Calculated properties

Calculations on a (101) slab of Sr3In2O5F2 (No. 139) with r2SCAN (remark: perhaps lowered by a distortion) yield a surface energy per unit area of 0.8 J/m^2.
Calculations on a (100) slab of Mg2AgIn8 (No. 123) with r2SCAN yield a surface energy per unit area of 0.5 J/m^2.
Calculations on a (100) slab of Li2InAlS4 (No. 82) with r2SCAN yield a surface energy per unit area of 0.8 J/m^2.
Calculations on the (1-10) surface of RuSi4P4 (P1) with r2SCAN (remark: may be polar) yield a surface energy per unit area of 1.5 J/m^2.
With r2SCAN, we obtain for a (001) slab of NiRh6Ga5 (No. 71) a surface energy per unit area of 1.6 J/m^2.
With r2SCAN, we obtain for a (112) slab of Fe13Co3 (No. 123) a surface energy per unit area of 2.8 J/m^2.
With PBEsol, we obtain for a (100) slab of Y3Ni3Ga8 (No. 71) (without spin polarization) a surface energy per unit area of 1.4 J/m^2.
Calculations on a (01-11) slab of SrAlSiH (No. 156) with r2SCAN (remark: may be polar) yield a surface energy per unit area of 0.9 J/m^2.
With r2SCAN, we obtain for the (112) surface of CeRh2B2C (I4/mmm) a surface energy per unit area of 1.8 J/m^2.
With r2SCAN, we obtain for the (010) surface of Hf3Se4 (Cmmm) a surface energy per unit area of 0.3 J/m^2.
With r2SCAN+rVV10, we obtain for the (10-12) surface of CuScS2 (P3m1) a surface energy per unit area of 0.7 J/m^2.
With r2SCAN, we obtain for the (010) surface of InAl2N3 (Cmc21) a surface energy per unit area of 2.0 J/m^2.
With r2SCAN+rVV10, we obtain for the (010) surface of AgInTeSe (Cc) a surface energy per unit area of 0.4 J/m^2.
Calculations on the (110) surface of K3SbS4 (I-43m) with r2SCAN yield a surface energy per unit area of 0.3 J/m^2.
With r2SCAN, we obtain for a (111) slab of TiVW2 (No. 225) a surface energy per unit area of 3.0 J/m^2.
Calculations on a (11-1) slab of AsS2 (No. 4) with r2SCAN+rVV10 yield a surface energy per unit area of 0.2 J/m^2.